First-principles data

Within GGA-PBEsol, ordered LiIn0.5Ga0.5Se2 (I-4) is found to have a static dielectric constant κ of 9.

Within GGA-PBEsol, Li2HgI4 (P-42m) is found to have a static dielectric constant κ of 7.

Within r²SCAN, CaBi2ZrO6 (R3) (at 1.5 GPa) is found to have a static dielectric constant κ of 37.

Ba2CN2BrI (Cm) was studied in GGA-PBEsol, where its static dielectric constant κ equals 10.

La2O3 (Pnma) was studied in r²SCAN, where its static dielectric constant κ equals 38. Experiment gives La2O3 (hexagonal, P-3m1) a static permittivity of 30.

Within GGA-PBEsol, Li2BiSbTe4 (P2/m) (remark: doubtful) is found to have a static dielectric constant κ of 90.

BaSrTaNbO7 (P1) was studied in GGA-PBEsol (remark: doubtful: it relaxed to a cell whose proportions differ from the given one's by over 8%), where its static dielectric constant κ equals 12.

ZnGe2O5 (C2/c) was studied in r²SCAN, where its static dielectric constant κ equals 10.

Within r²SCAN, monoclinic AlNbO4 (C2/m) is found to have a static dielectric constant κ of 12. Measurements on it find a static permittivity of 12 (ceramic, microwave frequency).

PtF4 (Fdd2) was studied in GGA-PBEsol, where its static dielectric constant κ equals 5.

Ba3MgO4 (R-3c) was studied in r²SCAN, where its static dielectric constant κ equals 29.

La4Se3SCl4 (Pm) was studied in GGA-PBEsol (remark: doubtful), where its static dielectric constant κ equals 19.

Ag6N2O6SeS (R3) was studied in r²SCAN+D3(BJ), where its static dielectric constant κ equals 9.

Within GGA-PBEsol, ordered Sr2Si0.5Ge0.5O4 (F222) is found to have a static dielectric constant κ of 9.

Within GGA-PBEsol, CaGaAlTe4 (P4/nbm) (remark: doubtful) is found to have a static dielectric constant κ of 15.

Within r²SCAN, vacancy-ordered double perovskite Rb2SnCl6 (Fm-3m) (+2% uniaxial strain along [001]) is found to have a static dielectric constant κ of 7.